DFT results

Within DFT-PBEsol, a neutral Rh vacancy (site 1 of 4) in Rh8Pt3 [C2/m] (33-atom cell) is found to have an electronic density of states near the Fermi level (within about 0.4 eV) of 1.446 states/eV per atom.
Zn substituting for Ge in W3Mo2Ge2Si8 [C2/m] (1 in 6) was studied in r²SCAN+SOC, where its electronic density of states near the Fermi level (within about 0.4 eV) equals 0.200 states/eV per atom.
O3Sr [No. 41] was studied in DFT-PBEsol, where its volume equals 14 Å3/atom.
Within r²SCAN+D3(BJ)-ATM+SOC, Sr4Cu4Sc3AlN4 [I4mm] (remark: doubtful: it includes the strain energy of another functional's geometry) is found to have an E_f of -0.6 eV/atom.
ordered Cd0.2Hg0.8Se0.6Te0.4 [No. 44] was studied in PET-OMat-S (machine-learned potential), where its Hill-averaged shear modulus GH equals 13.97 GPa, its VRH-averaged elastic modulus E equals 37.24 GPa, its VRH Poisson's ratio equals 0.333, its polycrystalline longitudinal sound velocity equals 2.811 km/s, its shear sound speed (polycrystalline) equals 1.406 km/s and its θD from the mean sound velocity equals 146.3 K.
Within DFT-r2SCAN, Ga2NTi3 [No. 213] is found to have a unit-cell parameter a of 6.835 Å, a ρ of 6.180 g/cm³, a mean NN distance of 2.261 Å and a closest atom–atom distance of 2.129 Å.
B2BiFO4 [No. 145] was studied in r²SCAN+D3(BJ), where its E_f equals -2.4 eV/atom.
CHf6N2 [No. 162] was studied in DFT-PBEsol, where its E_f equals -1.1 eV/atom.
Sr3MgAl8 [R3m] was studied in DFT-r2SCAN, where its electronic density of states near the Fermi level (within about 0.4 eV) equals 0.505 states/eV per atom.
The (0001) facet of Ag8Cu [No. 148] (20.8 Å thick film) was studied in r²SCAN+SOC, where its electronic density of states near the Fermi level (within about 0.2 eV) equals 0.270 states/eV per atom.
Ga substituting for Co (next to 9 Co and 3 Pd) in MnFe2Co4Pd2 [P3m1] (25% Ga) was studied in DFT-HSE06, where its electronic density of states near the Fermi level (within about 0.4 eV) equals 0.328 states/eV per atom, its spin polarization around the Fermi energy equals -30.66 %, its net magnetic moment of the simulation cell (spin only) equals 16.18 Bohr magnetons and its maximum spin magnetic moment on a single atom equals 3.698 Bohr magnetons.
The (110) facet of Co2Pt [No. 139] (3.7 Å thick film) was studied in DFT-HSE06, where its calculated electronic band gap equals 0.0 eV.